Calculated properties

Calculations on the recoil ejection of F from the surface of HF-modified H-Si(111) (originally one H on each top Si, 0.9 HF/nm² added) (single trajectory, topmost F bonded to 1 surface Si atom and given 6.616 eV of kinetic energy along the outward normal, 1.15 nm² supercell, T = 0 K) with r2SCAN molecular dynamics yield a height gained by the fluorine atom after 6.88 fs of 0.53 Å, a height gained by the fluorine atom after 15.16 fs of 1.06 Å, a height gained by the fluorine atom after 24.16 fs of 1.52 Å, a height gained by the fluorine atom after 36.16 fs of 2.02 Å, a height gained by the fluorine atom after 51.16 fs of 2.54 Å and a height gained by the fluorine atom after 67.66 fs of 3.03 Å.